Calculated properties

crystal; symmetry; method; result
tantalum mononitride (TaN); #194; PET-MAD-S 1.6 (machine-learned potential); lowest Γ-point phonon frequency excluding acoustic modes (imaginary reported as negative) 126.8 cm-1
AlScN2; #166; GGA-PBEsol; "lowest Γ-point phonon frequency excluding acoustic modes (imaginary reported as negative) 217.3 cm-1; ⟨ε∞⟩ 8.107"
ZrPtSiP; P4/nmm; MACE-MPA-0 (machine-learned potential); lowest Γ-point phonon frequency excluding acoustic modes (imaginary reported as negative) -71.37 cm-1
BaCsClI2; #123; MACE-MPA-0 (machine-learned potential); lowest Γ-point phonon frequency excluding acoustic modes (imaginary reported as negative) -33.30 cm-1